Computed values

revPBE predicts that the (110) surface of TiRhCoAl in P4mm (4.2 Å film) has a density of electronic states g(E) within roughly 0.2 eV on either side of the Fermi level of 0.724 states/eV per atom.

DFT (PBE) predicts that the (010) Ru2P surface in Pnma (3.8 Å thick) has a calculated energy band gap of 0.0 eV.